formula; symmetry; system; theory; remark; energy of formation [eV]
ordered TiW₀.₅Mo₀.₅Al₆; I4/mmm; neutral Al_Ti, 32-atom cell, from the pure elements; MACE-MPA-0 (machine-learned potential); -; 2.67
AlGaO₃; R3c; neutral V_Ga, 40-atom cell, from the pure elements; optB88-vdW; doubtful: it includes the strain energy of another functional's geometry; 8.70
ordered Sc₀.₇₅Al₀.₂₅N; Pmmm; neutral Sc_Al, under +0.75% of biaxial strain in the (100) plane ({110} on the underlying cubic axes), 32-atom cell, from the pure elements; PBEsol; -; -1.92
HfSiC₂; R3m; neutral V_Si, 28-atom cell, from the pure elements; PBE; doubtful: it includes the strain energy of another functional's geometry; 6.82
ordered CdSn₀.₅Ge₀.₅O₃; R3; neutral V_Cd (site 2 of 2), 40-atom cell, from the pure elements; PBE; -; 4.82
MoTiN₂; C2/m; neutral V_N (next to 4 Mo and 2 Ti), 32-atom cell, from the pure elements; PBEsol; -; 2.93
NaSb; P2₁/c; neutral Na_Sb (site 2 of 2), 32-atom cell, Sb-rich; PBEsol; -; 1.10
HfPtSi; Pnma; neutral Si vacancy, 24-atom cell, from the pure elements; SevenNet-l3i5 (machine-learned potential); -; 1.94